Crystal & Method & Unrelaxed work of separation [J/m²] & Spacing [Å] & Work function of the contact [eV] & Change of vacuum level on adding the sheet [eV] \\
\hline
monolayer MoTe2 on CoSi2(111) & r2SCAN+rVV10 & 0.405 & 3.21 & 5.28 & -0.451 \\